crystal & symmetry & system & theory & remark & result \\
\hline
β-silicon nitride & - & Au interstitial, total magnetic moment 1 μB for q = 0 and 0 μB for q = -1 & HISS & such values missed their lab check & E$_{rel}$ (q = 0, from the q = -1 geometry) 0.89 eV; Huang–Rhys factor S for relaxation in charge state 0 from the geometry of charge state -1 13; effective phonon frequency ħΩ for charge state 0 in the 0/-1 configuration coordinate diagram 62 meV; E$_{rel}$ (q = -1, from the q = 0 geometry) 0.90 eV; Huang–Rhys factor S for relaxation in charge state -1 from the geometry of charge state 0 13; effective phonon frequency ħΩ for charge state -1 in the 0/-1 configuration coordinate diagram 62 meV \\
monoclinic HfO2 & P21/c & Sc on Hf's site next to interstitial H, net spin 1 μB at charge -1 and 0 μB at charge -2 & r²SCAN & one charge is never the lowest (negative U); the pair isn't bound at some charges; from an extrapolated curve; such values missed their lab check & E$_{rel}$ (q = -2, from the q = -1 geometry) 3.03 eV \\
4H-silicon carbide & - & F replacing C neighboring a Si-site vacancy, Si at the h site, C at the k site, total moment 1 μB for q = -2 and 0 μB for q = -3, metastable geometry for q = -3 & DD-r2SCAN & such values missed their lab check & E$_{rel}$ (q = -2, from the q = -3 geometry) 0.42 eV; Huang–Rhys factor S for relaxation in charge state -2 from the geometry of charge state -3 6.6; effective phonon frequency ħΩ for charge state -2 in the -2/-3 configuration coordinate diagram 57 meV; E$_{rel}$ (q = -3, from the q = -2 geometry) 0.46 eV; Huang–Rhys factor S for relaxation in charge state -3 from the geometry of charge state -2 6.9; effective phonon frequency ħΩ for charge state -3 in the -2/-3 configuration coordinate diagram 60 meV \\
GaP (gallium phosphide) & - & O replacing P, total magnetic moment 0 μB for q = +1 and 1 μB for q = 0 & r²SCAN & this level is far from its measurements; such values missed their lab check & E$_{rel}$ (q = +1, from the q = 0 geometry) 0.38 eV; Huang–Rhys factor S for relaxation in charge state +1 from the geometry of charge state 0 23; effective phonon frequency ħΩ for charge state +1 in the +1/0 configuration coordinate diagram 16 meV; E$_{rel}$ (q = 0, from the q = +1 geometry) 0.27 eV; Huang–Rhys factor S for relaxation in charge state 0 from the geometry of charge state +1 17; effective phonon frequency ħΩ for charge state 0 in the +1/0 configuration coordinate diagram 15 meV \\
monoclinic ZrO2 & P21/c & Re on Zr's site, net spin 1 μB at charge -4 and 0 μB at charge -5 & r²SCAN & one charge is never the lowest (negative U); such values missed their lab check & E$_{rel}$ (q = -4, from the q = -5 geometry) 0.67 eV; Huang–Rhys factor S for relaxation in charge state -4 from the geometry of charge state -5 15; effective phonon frequency ħΩ for charge state -4 in the -4/-5 configuration coordinate diagram 33 meV; E$_{rel}$ (q = -5, from the q = -4 geometry) 0.60 eV; Huang–Rhys factor S for relaxation in charge state -5 from the geometry of charge state -4 14; effective phonon frequency ħΩ for charge state -5 in the -4/-5 configuration coordinate diagram 32 meV \\
corundum (alumina) & - & Ga replacing Al, total magnetic moment 1 μB for q = +1 and 0 μB for q = 0 & DD-r2SCAN & from an extrapolated curve; such values missed their lab check & E$_{rel}$ (q = +1, from the q = 0 geometry) 1.53 eV; Huang–Rhys factor S for relaxation in charge state +1 from the geometry of charge state 0 27 \\
hexagonal La2O3 & P-3m1 & Y on La's site, net spin 0 μB at charge 0 and 1 μB at charge -1 & HSE06 & from an extrapolated curve; such values missed their lab check & E$_{rel}$ (q = -1, from the q = 0 geometry) 0.83 eV; Huang–Rhys factor S for relaxation in charge state -1 from the geometry of charge state 0 30 \\
diamond cubic Si & Fd-3m & interstitial Ir, net spin 0 μB at charge +1 and 1 μB at charge 0 & r²SCAN & the spin is unsure; such values missed their lab check & E$_{rel}$ (q = +1, from the q = 0 geometry) 0.07 eV; Huang–Rhys factor S for relaxation in charge state +1 from the geometry of charge state 0 4.9; effective phonon frequency ħΩ for charge state +1 in the +1/0 configuration coordinate diagram 13 meV; E$_{rel}$ (q = 0, from the q = +1 geometry) 0.08 eV; Huang–Rhys factor S for relaxation in charge state 0 from the geometry of charge state +1 5.9; effective phonon frequency ħΩ for charge state 0 in the +1/0 configuration coordinate diagram 13 meV \\
β-gallium oxide & #12 & N interstitial, M$_{tot}$ = 1 μ_B at q = 0, M$_{tot}$ = 0 μ_B at q = -1, metastable state at q = 0 & HSE06 & such values missed their lab check & E$_{rel}$ (q = 0, from the q = -1 geometry) 1.41 eV; Huang–Rhys factor S for relaxation in charge state 0 from the geometry of charge state -1 35; effective phonon frequency ħΩ for charge state 0 in the 0/-1 configuration coordinate diagram 35 meV; E$_{rel}$ (q = -1, from the q = 0 geometry) 1.67 eV; Huang–Rhys factor S for relaxation in charge state -1 from the geometry of charge state 0 35; effective phonon frequency ħΩ for charge state -1 in the 0/-1 configuration coordinate diagram 43 meV \\
AlN (aluminum nitride) & - & N-site vacancy, total magnetic moment 1 μB for q = +2 and 0 μB for q = +1 & DD-r2SCAN & such values missed their lab check & E$_{rel}$ (q = +2, from the q = +1 geometry) 1.13 eV; Huang–Rhys factor S for relaxation in charge state +2 from the geometry of charge state +1 33; effective phonon frequency ħΩ for charge state +2 in the +2/+1 configuration coordinate diagram 30 meV; E$_{rel}$ (q = +1, from the q = +2 geometry) 1.27 eV; Huang–Rhys factor S for relaxation in charge state +1 from the geometry of charge state +2 30; effective phonon frequency ħΩ for charge state +1 in the +2/+1 configuration coordinate diagram 38 meV \\
zinc-blende SiGe & #216 & B replacing Ge neighboring a Si-site vacancy, ordered compound, not a random alloy, M$_{tot}$(q = +1) = 0 μB, M$_{tot}$(q = 0) = 1 μB & HSE06 & such values missed their lab check & E$_{rel}$ (q = +1, from the q = 0 geometry) 0.13 eV; Huang–Rhys factor S for relaxation in charge state +1 from the geometry of charge state 0 14; effective phonon frequency ħΩ for charge state +1 in the +1/0 configuration coordinate diagram 9 meV; E$_{rel}$ (q = 0, from the q = +1 geometry) 0.13 eV; Huang–Rhys factor S for relaxation in charge state 0 from the geometry of charge state +1 14; effective phonon frequency ħΩ for charge state 0 in the +1/0 configuration coordinate diagram 9 meV \\
InGaZnO4 & P2/m & Os on Ga's site, with its cations ordered, net spin 2 μB at charge +1 and 3 μB at charge 0 & HSE06 & a lower electronic state was found; such values missed their lab check & E$_{rel}$ (q = +1, from the q = 0 geometry) 1.26 eV; Huang–Rhys factor S for relaxation in charge state +1 from the geometry of charge state 0 30; effective phonon frequency ħΩ for charge state +1 in the +1/0 configuration coordinate diagram 39 meV; effective phonon frequency ħΩ for charge state 0 in the +1/0 configuration coordinate diagram 30 meV; 0 K emission peak width (FWHM) for capture of a VBM hole by the 0 charge state 0.50 eV \\
monoclinic HfZrO$_4$ (HZO) & #7 & O-site vacancy, O site, 2 Hf + 2 Zr neighbours at a mean 2.19 Å, net moment 0 μB at charge 0 and 1 μB at charge -1, metastable form at charge 0 & HISS & such values missed their lab check & E$_{rel}$ (q = 0, from the q = -1 geometry) 0.93 eV; Huang–Rhys factor S for relaxation in charge state 0 from the geometry of charge state -1 23; effective phonon frequency ħΩ for charge state 0 in the 0/-1 configuration coordinate diagram 32 meV; E$_{rel}$ (q = -1, from the q = 0 geometry) 0.80 eV; Huang–Rhys factor S for relaxation in charge state -1 from the geometry of charge state 0 20; effective phonon frequency ħΩ for charge state -1 in the 0/-1 configuration coordinate diagram 31 meV \\
alpha-quartz SiO2 & P3221 & Nb on Si's site, net spin 2 μB at charge -1 and 1 μB at charge -2 & DD-r2SCAN & from an extrapolated curve; such values missed their lab check & E$_{rel}$ (q = -2, from the q = -1 geometry) 4.10 eV \\
Ge (germanium) & - & Os substitutional, total magnetic moment 0 μB for q = 0 and 1 μB for q = -1 & HSE06 & such values missed their lab check & E$_{rel}$ (q = 0, from the q = -1 geometry) 0.12 eV; Huang–Rhys factor S for relaxation in charge state 0 from the geometry of charge state -1 10; effective phonon frequency ħΩ for charge state 0 in the 0/-1 configuration coordinate diagram 12 meV; effective phonon frequency ħΩ for charge state -1 in the 0/-1 configuration coordinate diagram 11 meV; 0 K emission peak width (FWHM) for capture of a VBM hole by the -1 charge state 0.09 eV \\